Simulation summary

Crystal; Space group; Theory; Result
CaCl2-type CaBr2; Pnnm; r2SCAN+rVV10; "electrons per atom (filled shells, Br 4p) 5.8; band centre from the valence band top (filled shells, Br 4p) -1.20 eV"
hexagonal CaPd2Sn; #194; r2SCAN meta-GGA; "electrons per atom (filled shells, Pd 4d) 9.5; band centre from the Fermi level (filled shells, Pd 4d) -3.02 eV; electrons per atom (filled shells, Sn 5s) 1.5; band centre from the Fermi level (filled shells, Sn 5s) -7.68 eV; electrons per atom (filled shells, Sn 5p) 3.0; band centre from the Fermi level (filled shells, Sn 5p) -2.92 eV"
rhombohedral Sc2(SeO3)3·3H2O; #161; r2SCAN meta-GGA; "electrons per atom (filled shells, Sc 3d) 1.1; band centre from the valence band top (filled shells, Sc 3d) -3.00 eV; electrons per atom (filled shells, H 1s) 0.4; band centre from the valence band top (filled shells, H 1s) -7.14 eV; electrons per atom (filled shells, Se 4p) 2.1; band centre from the valence band top (filled shells, Se 4p) -4.38 eV"
tetragonal Sr2Cu3AgGa4; #115; r2SCAN meta-GGA; "electrons per atom (filled shells, Cu 3d) 9.7; band centre from the Fermi level (filled shells, Cu 3d) -3.13 eV; electrons per atom (filled shells, Ag 4d) 9.7; band centre from the Fermi level (filled shells, Ag 4d) -5.35 eV; electrons per atom (filled shells, Ga 4s) 1.4; band centre from the Fermi level (filled shells, Ga 4s) -6.14 eV"
rhombohedral LaCuTeS; #166; r2SCAN+rVV10; "electrons per atom (filled shells, La 5d) 1.8; electrons per atom (filled shells, La 4f) 0.2; band centre from the valence band top (filled shells, La 4f) -2.08 eV; electrons per atom (filled shells, Cu 3d) 9.9; band centre from the valence band top (filled shells, Cu 3d) -2.04 eV; electrons per atom (filled shells, Te 5s) 1.7"
tetragonal Nb2VGe2; #127; r2SCAN meta-GGA; "electrons per atom (filled shells, Nb 4d) 4.5; band centre from the Fermi level (filled shells, Nb 4d) -2.80 eV; electrons per atom (filled shells, V 3d) 3.9; band centre from the Fermi level (filled shells, V 3d) -1.86 eV; electrons per atom (filled shells, Ge 4s) 1.2; band centre from the Fermi level (filled shells, Ge 4s) -10.09 eV"
triclinic C24H24F6PS16; #2; r2SCAN+rVV10; "electrons per atom (filled shells, S 3p) 3.7; band centre from the Fermi level (filled shells, S 3p) -4.84 eV; electrons per atom (filled shells, F 2p) 5.4; band centre from the Fermi level (filled shells, F 2p) -6.38 eV"
C3H6N8O3; P21/c; r2SCAN+rVV10; "electrons per atom (filled shells, N 2p) 3.2; band centre from the valence band top (filled shells, N 2p) -5.17 eV"